First-principles data

Ag3O (No. 182) | DFT-r2SCAN | spin polarisation of the current, negative for the minority spin: 0.0 %
KPt4P2 (No. 65) | DFT-r2SCAN | spin polarisation of the current, negative for the minority spin: 0.0 %
Ba2Ge3Te (No. 63) | r2SCAN+rVV10 | spin polarisation of the current, negative for the minority spin: 0.0 % | root-mean-square Fermi velocity: 8.81 10⁵ m/s | lowest plasma frequency of any direction: 0.44 eV | resistivity times mean free path: 31.3 10⁻¹⁶ Ω m² | resistivity times mean free path, along the best axis: 12.7 10⁻¹⁶ Ω m² | resistivity times mean free path, along the worst axis: 888.4 10⁻¹⁶ Ω m²
LaAl2Ge2 (No. 164) | r2SCAN+rVV10 | spin polarisation of the current, negative for the minority spin: 0.0 % | root-mean-square Fermi velocity: 7.00 10⁵ m/s | lowest plasma frequency of any direction: 2.00 eV | resistivity times mean free path: 18.1 10⁻¹⁶ Ω m² | resistivity times mean free path, along the best axis: 13.3 10⁻¹⁶ Ω m² | resistivity times mean free path, along the worst axis: 67.6 10⁻¹⁶ Ω m²